Calculated properties

One N2 molecule in ZrO2 (amorphous) (at the migration bottleneck of one glass model, centred 1.51 Å from the nearest atom before gas insertion, tightest contact 2.03 Å from guest N to host O) was studied in transition-state theory on r2SCAN+rVV10 (remark: not checked against measurements; a learned potential made the glass; for the intact gas, which may also react with the glass; one of the path's saddles is unconfirmed, so the barrier may be too low; a lower path may be missing; uncertain by an order of magnitude or more; a real film may be far more permeable), where its log₁₀ gas permeability in mol·m/(m²·s·Pa), that cell, dilute limit, 25 °C equals -101.1, its log₁₀ gas permeability in mol·m/(m²·s·Pa), that cell, dilute limit, 200 °C equals -69.6 and its log₁₀ gas permeability in mol·m/(m²·s·Pa), that cell, dilute limit, 400 °C equals -53.6.
Within HSE06 on r2SCAN+rVV10 geometries, Hf0.5Zr0.5O2 (Pca2₁) doped with Ti at 6.25% of the cation sublattice (coherent with the (111) plane of the polar phase at 0% biaxial strain, in its own most stable orientation, one SQS supercell (Hf15Zr15Ti2O64)) (remark: not checked against measurements) is found to have an E_HOMO − E_HOMO(polar Pca2_1 film), anion-aligned of 0.00 eV and an E_CBM − E_CBM(polar Pca21 film), aligned at the anions of 0.00 eV.